DFT results

Calculations on In2NAs (Pmn21) with DFT (PBE) yield a formation enthalpy of 0.1 eV/atom. With DFT (PBE), we obtain for VWO5 (I4mm) a formation enthalpy of -2.1 eV/atom. Calculations on 2H-SnS2 (P-3m1) with PBE+D3(BJ) yield a formation enthalpy of -0.5 eV/atom. When it is measured, the formation enthalpy is -153.5 kJ/mol (298 K). With SCAN, we obtain for tetragonal Ag$_2$In$_2$SnSb (#115) (remark: doubtful: it includes the strain energy of another functional's geometry) a formation enthalpy of 0.0 eV/atom. With PET-OMat-S (machine-learned potential), we obtain for SnGe2Si3N8 (Pm) a formation enthalpy of -0.5 eV/atom. With DFT (PBEsol), we obtain for Ag3Au (P4/mmm) a formation enthalpy of 0.0 eV/atom. Calculations on Ge11C (P3m1) with SevenNet-0 (machine-learned potential) yield a formation enthalpy of 0.2 eV/atom. Calculations on B2NP (P-6m2) with rev-vdW-DF2 yield a formation enthalpy of 0.1 eV/atom. With r²SCAN+rVV10, we obtain for As4SeS (P-3m1) (remark: doubtful: it includes the strain energy of another functional's geometry) a formation enthalpy of 0.0 eV/atom. Calculations on rhombohedral NbV$_2$MoSe$_6$ (#146) with DFT (PBEsol) (remark: doubtful) yield a formation enthalpy of -0.6 eV/atom. With r²SCAN+D3(BJ), we obtain for Cd3Al2SnO8 (Cm) (remark: doubtful: it includes the strain energy of another functional's geometry) a formation enthalpy of -2.1 eV/atom. With PBE+U, we obtain for monoclinic Li$_4$CrVO$_6$ (#15) a formation enthalpy of -2.4 eV/atom. Calculations on FePt2Ni (Pmmm) with PET-OMat-S (machine-learned potential) yield a formation enthalpy of -0.2 eV/atom. Calculations on Sc4In3N7 (R3m) with PET-OMAD-S (machine-learned potential) yield a formation enthalpy of -1.1 eV/atom. Calculations on cubic Mo$_2$CoAl (#216) with MACE-MPA-0 (machine-learned potential) yield a formation enthalpy of 0.0 eV/atom. With rev-vdW-DF2, we obtain for CuCoPtNi (Pmmm) (remark: doubtful: it includes the strain energy of another functional's geometry) a formation enthalpy of 0.0 eV/atom. With DFT (PBE), we obtain for MnFeNi2 (C2/m) (remark: not the ground state) a formation enthalpy of 0.1 eV/atom. Calculations on monoclinic Al$_4$PAs$_2$Sb (#6) with PET-OMAD-S (machine-learned potential) yield a formation enthalpy of -0.4 eV/atom. Calculations on PdPt5 (P-6m2) with DFT-LDA yield a formation enthalpy of 0.0 eV/atom. With DFT (PBE), we obtain for trigonal Al$_2$PAs (#156) a formation enthalpy of -0.5 eV/atom. Calculations on tetragonal Ge$_3$Si (#115) with DFT (PBE) yield a formation enthalpy of 0.0 eV/atom. With DFT (PBE), we obtain for hexagonal InN (#194) a formation enthalpy of 0.5 eV/atom. Experimentally, InN (P63mc) has a formation enthalpy of -4.8 kcal/mol (298 K). Calculations on rhombohedral BaCdF$_4$ (#166) with rev-vdW-DF2 (remark: doubtful: it includes the strain energy of another functional's geometry) yield a formation enthalpy of -3.1 eV/atom. With MACE-MPA-0 (machine-learned potential), we obtain for cubic Ge$_7$C (#215) a formation enthalpy of 0.3 eV/atom. Calculations on orthorhombic Ba$_2$Co$_5$Si$_4$ (#64) with DFT (PBE) yield a formation enthalpy of -0.4 eV/atom. With rVV10, we obtain for orthorhombic WMo$_3$Se$_2$Te$_6$ (#44) a formation enthalpy of -0.2 eV/atom. With DFT (r2SCAN), we obtain for CsNbO3 (Amm2) a formation enthalpy of -2.7 eV/atom. Calculations on rhombohedral PtAl$_3$ (#166) with DFT (PBEsol) yield a formation enthalpy of -0.4 eV/atom. Calculations on HfMn (Pm-3m) with MACE-MPA-0 (machine-learned potential) yield a formation enthalpy of -0.2 eV/atom. Calculations on TiV2NbO8 (Pmmm) with RPBE (remark: doubtful: it includes the strain energy of another functional's geometry) yield a formation enthalpy of -2.4 eV/atom. Calculations on rhombohedral TiAl$_3$O$_6$ (#146) with DFT (r2SCAN) (remark: doubtful: it includes the strain energy of another functional's geometry) yield a formation enthalpy of -3.2 eV/atom. With rev-vdW-DF2, we obtain for trigonal Mo$_4$SSe$_7$ (#156) a formation enthalpy of -0.7 eV/atom.